DFT results

AM05 run on MnCr2Se4 in P-1, neutral Se interstitial, 28-atom cell (remark: doubtful) finished: total spin magnetic moment of the cell = 0.437 μB, maximum site-projected spin moment = 3.721 μB